Calculated properties

## ordered WS0.5Se1.5, isolated sheet
r²SCAN results
remark: doubtful
CBM depth below vacuum: 3.61 eV

## NiAg [Cmmm]
PBE results
average band velocity magnitude at EF: 3.116 10⁵ m/s
maximum local spin moment: 0.343 μB

## wurtzite GaAs [P63mc, hexagonal], -0.75% uniaxial strain parallel to [11-20]
bond-order (force field) results
strain energy Es: 0.435 meV per atom
uniaxial stress (tension positive): -0.820 GPa

## Mg3Cu5O8 [Pm, monoclinic]
MACE-MPA-0 (machine-learned potential) results
remark: without LO-TO splitting
maximum zone-center phonon frequency (no LO-TO splitting): 528 cm-1